DFT results

| Formula | Space group | System | Theory | Remark | Energy of formation [eV] |
|---|---|---|---|---|---|
| AgRh<sub>2</sub>Hf | No. 123 | v<sub>Ag</sub> (q = 0) center, 32-atom cell, from the pure elements | MACE-MPA-0 (machine-learned potential) | - | 1.66 |
| ReW<sub>3</sub>S<sub>2</sub>Se<sub>6</sub> | No. 6 | v<sub>Se</sub> (q = 0) center (site 1 of 6), 24-atom cell, from the pure elements | rVV10 | doubtful: the cells may differ in a second way, such as a distortion that only some of them made, so their differences needn't come from the stated change | 2.61 |
| Al<sub>6</sub>CuCo | No. 47 | Cu<sub>Co</sub> (q = 0) center, 32-atom cell, from the pure elements | DFT (PBEsol) | - | 0.68 |
| Ge<sub>7</sub>Si<sub>2</sub>C<sub>3</sub> | No. 8 | Si<sub>Ge</sub> (q = 0) center (site 4 of 7), 36-atom cell, from the pure elements | r2SCAN+SOC | doubtful: it includes the strain energy of another functional's geometry | -0.56 |